With r2SCAN+rVV10, we obtain for the band of the O-H stretch of hydrogen-bonded OH bonded to Si (2 modes per cell) at the reacting site before the step Hf-O-H* + AlMe3 → Hf-O-AlMe2* + CH4 (earlier: HfCl4 binds at O-H and loses Cl as HCl, then H2O replaces the grafted group's Cl with OH, releasing HCl (three times)) on α-cristobalite SiO₂(101) slab bearing 4.9 single silanols (≡Si-OH) per square nanometer of surface (cell covering 1.6 square nanometres) (remark: such values missed their lab check in r2SCAN+rVV10; rough for a hydrogen-bonded group) an anharmonic vibrational frequency in the Morse approximation of 3072 cm-1.